First-principles data

Within r2SCAN with HSE06 band edges, interstitial Sr in SrTiN2 (P4/nmm) (remark: further charges may be stable) is found to have a transition level above valence band (+2/+1) of 1.93 eV, a transition level below conduction band (+2/+1) of 0.03 eV, a transition level above valence band (+1/0) of 1.95 eV and a transition level below conduction band (+1/0) of 0.01 eV.